Calculated properties

Formula; Symmetry; System; Theory; Remark; Net spin on all the Ni atoms [electrons]; Net spin on all the O atoms [electrons]; Net spin on all the Sr atoms [electrons]; Net spin on all the Ti atoms [electrons]
tetragonal SrTiO3; I4/mcm; Ni on Ti's site, charge -2, spin 1, about C4h symmetry; r²SCAN on HSE06 geometries; some of the distortion may be the host's own; 1.67; 0.27; -0.01; 0.06